DFT results

Q: What does r²SCAN+rVV10 give for Cs1 Cu2 Rb1 Se2 [P21/m]?
A: The ΔHf is -0.81 eV per atom.

Task: estimate the DFT-r2SCAN result for B3 Be1 Li1 Mo1 [P3m1].
Answer: ΔHf -0.17 eV per atom

Q: What does DFT-r2SCAN give for Mg1 N2 Th1 [P3m1]?
A: The ΔHf is -1.36 eV per atom.

Q: What does DFT-r2SCAN give for Nb2 Tc1 Ti3 [Cmmm]?
A: The ΔHf is -0.14 eV per atom.

Task: estimate the DFT-r2SCAN result for Ru1 Zr3 [P4/mmm].
Answer: ΔHf -0.32 eV per atom

Task: estimate the r²SCAN+rVV10 result for KCl3 [P-3c1].
Answer: ΔHf -1.26 eV per atom

Task: estimate the DFT-r2SCAN result for half-Heusler yttrium palladium bismuthide.
Answer: ΔHf -1.05 eV per atom

Q: What does r²SCAN+rVV10 give for NaGeBr3 [R-3]?
A: The ΔHf is -1.03 eV per atom.

Q: What does DFT-r2SCAN give for Ni2H3 [P-3m1]?
A: The ΔHf is 0.03 eV per atom.

Q: What does DFT-PBEsol give for Pb1 Se1 Th1 [P4/nmm]?
A: The ΔHf is -1.09 eV per atom.

Q: What does DFT-r2SCAN give for Be4 Br1 F6 I1 [Cm]?
A: The ΔHf is -2.84 eV per atom.

Q: What does r²SCAN+U give for PbFeGe3O7(OH)2·H2O [P21/m]?
A: The ΔHf is -1.59 eV per atom.

Q: What does r²SCAN+rVV10 give for Au2 Ge1 S4 Sr1 [P-421c]?
A: The ΔHf is -0.81 eV per atom.

Task: estimate the DFT-r2SCAN result for As2 Cu2 Sr1 [I4/mmm].
Answer: ΔHf -0.60 eV per atom

Q: What does optB86b-vdW give for K1 Pd2 Se3 [P-3m1]?
A: The ΔHf is -0.58 eV per atom.

Task: estimate the r²SCAN+rVV10 result for Li1 S2 Sb1 [Cc].
Answer: ΔHf -0.76 eV per atom

Q: What does DFT-r2SCAN give for Be2 Ni1 Os1 [Fm-3m]?
A: The ΔHf is -0.22 eV per atom.

Q: What does r²SCAN+D4 give for Ag1 Cu1 Se4 W1 [I222]?
A: The ΔHf is -0.32 eV per atom.

Q: What does DFT-HSE06 give for Ba1 Hf1 P2 [R-3m]?
A: The ΔHf is -1.27 eV per atom.

Q: What does r²SCAN+rVV10 give for Ge4 Li2 Te5 [P-3m1]?
A: The ΔHf is -0.29 eV per atom.

Q: What does DFT-r2SCAN give for Cl1 F1 H1 Rb1 [Pmn21]?
A: The ΔHf is -1.94 eV per atom.

Task: estimate the DFT-r2SCAN result for Li2 Nd2 O10 Ti3 [P21/c].
Answer: ΔHf -3.34 eV per atom

Task: estimate the r²SCAN+rVV10 result for CsBSe2 [Cmce].
Answer: ΔHf -0.79 eV per atom

Task: estimate the DFT-r2SCAN result for Au2 H4 Li1 Ta3 [P4/mmm].
Answer: ΔHf -0.14 eV per atom